DFT results

* ZnIn2Se2S2 (space group P1): r²SCAN+rVV10 average on-site IFC (Zn) 101 N/m, average on-site IFC (In) 155 N/m, average on-site IFC (Se) 127 N/m, average on-site IFC (S) 132 N/m
* cinnabar-type HgO: DFT (r2SCAN) ordinary refractive index 2.302, n (E ∥ c) 2.559 [measured: HgO (Pnma): refractive index = 2.5 (293 K); HgO (montroydite, orthorhombic, Pnma): refractive index = 2.5 (at 589 nm, single value)]
* Co4MnSe8 (space group F-43m, #216): DFT (r2SCAN) nearest-neighbour bond length d(Co–Se) 2.34 Å, nearest-neighbour bond length d(Mn–Se) 2.40 Å
* Al2CrO5 (space group C2/c, #15), at T = 600 K: r²SCAN+U median mean free path of heat carriers 15 nm, median phonon group velocity (heat-carrying modes) 5.0 km s⁻¹, median τ of heat-carrying phonons 2.6 ps
* NaLiTe (space group Pnma, #62), at T = 300 K: r²SCAN+rVV10 third- to second-order force ratio F_3/F_2 in percent at classical thermal displacements 25, percentage contribution of four-phonon processes to the scattering of heat-carrying phonons 11, coherences' conductivity κ_C as a percentage of total lattice thermal conductivity 5
* Cs4USe5 (space group I4, #79), at T = 300 K: r²SCAN+rVV10 lattice thermal conductivity along the a axis 0.49 W/mK, κ_lat (b axis) 0.49 W/mK, κ_L along c 0.69 W/mK
* beta-LaSc3(BO3)4: DFT (r2SCAN) largest squared electromechanical coupling factor for thickness-shear vibration 15.1 %, maximum clamped-film piezoelectric constant e_31,f 1.71 C/m², largest energy harvesting figure of merit e_31,f²/ε 23.7 GPa
* Ca4Nb2O9 (space group P21/c, #14): hybrid DFT (HSE06) ion-clamped dielectric constant 3.97, optical refractive index 1.99, optical birefringence 0.050, normal-incidence reflectance below the band gap 0.110, α_e 22.8 Å³ per formula unit
* C4H6ClLiO6 (space group P-1, #2), p-type conduction: r²SCAN with spin–orbit coupling (remark: The holes are so heavy that they may hop rather than move in bands, which the calculation assumes) S (900 K, doping 1e+18 cm⁻³) 867 μV K⁻¹, S (900 K, doping 1e+19 cm⁻³) 669 μV K⁻¹, S (900 K, doping 1e+20 cm⁻³) 470 μV K⁻¹, S (900 K, doping 1e+21 cm⁻³) 270 μV K⁻¹
* VSbO4 (space group P21/c, #14), at T = 300 K: DFT (r2SCAN) ω at 50% κ_ph accumulation (100 nm grains) 128 cm⁻¹, ω at 90% κ_ph accumulation (100 nm grains) 306 cm⁻¹
* Bi3O5 (space group P-1, #2): DFT (r2SCAN) mean atomic volume 17 A^3/atom
* Bi2OS2 (space group Cmc21), at 300 K: DFT (r2SCAN) median group speed of heat-carrying modes in the direction of best heat conduction 1.4 km s⁻¹, median lifetime of phonons carrying heat along the best-conducting direction 5.2 ps
* Rb2LiGaF6 (space group R-3m, #166): DFT (r2SCAN) single-axis rms displacement u_rms (Rb, 0 K) 0.048 Å, single-axis rms displacement u_rms (Li, 0 K) 0.095 Å, single-axis rms displacement u_rms (Ga, 0 K) 0.039 Å, single-axis rms displacement u_rms (F, 0 K) 0.066 Å
* SiS2 (space group P21/c, #14): r²SCAN+rVV10 vib. free energy (50 K) 57 meV per atom, vib. free energy (100 K) 54 meV per atom, vib. free energy (200 K) 42 meV per atom, vib. free energy (298 K) 21 meV per atom, vib. free energy (600 K) -79 meV per atom, vib. free energy (1000 K) -269 meV per atom
* plumboselite (Pb3O2(SeO3)) (space group Cmc21): r²SCAN+rVV10 and r²SCAN wavenumber of the most intense infrared band 388 cm⁻¹, absolute infrared intensity of the most intense band 1096 km/mol, summed IR intensity ΣI_IR 6920 km/mol, maximum polar-mode LO frequency ω_LO 795 cm⁻¹
* Na2PtC2 (space group P-3m1, #164): r²SCAN with spin–orbit coupling (remark: The undoped crystal's own electrons and holes change the coefficient by 10 μV/K or more up to 10¹⁹ per cm³ at 300 K, up to 10²⁰ at 600 K and up to 10²⁰ at 900 K, and the second set's often at heavier doping and lower temperature too. Those values, of which some even have their sign reversed, hang on the gap, and on giving electrons and holes the same relaxation time. r2SCAN usually makes a gap too narrow. HSE06 gives these bands a gap of 0.62 eV) n_i at 300 K 1e+18 cm⁻³, n_i at 600 K 1.4e+19 cm⁻³, n_i at 900 K 4.5e+19 cm⁻³